Simulation summary

| crystal | symmetry | theory | result |
|---|---|---|---|
| (0001)-oriented Zr2C surface | No. 164 | r²SCAN | surface energy 1.35 J m-2 |
| Ti9C4O2 | No. 165 | r²SCAN | elongation of the Wulff polyhedron 1; flatness of the equilibrium crystal shape 1.05; fractional area of the dominant set of symmetry-equivalent faces on the Wulff polyhedron 48 %; mean specific surface energy of the Wulff polyhedron 2.203 J m-2; formation energy of a 5 nm nanoparticle -1.104 eV/atom; sphericity of the equilibrium crystal shape 0.96 |
| InGa2N3 | No. 36 | HSE06+D3 | calculated minimum direct energy gap 2.33 eV; calculated band gap with SOC 2.33 eV; calculated density 6.67 g/cc; energy above the convex hull of competing phases 13 meV per atom |
| ordered Mg0.2Hg0.8Te | No. 119 | r2SCAN+rVV10 | calculated density 7.05 g/cc; energy above the convex hull of competing phases 7 meV per atom; atomization energy per atom 2.04 eV/atom |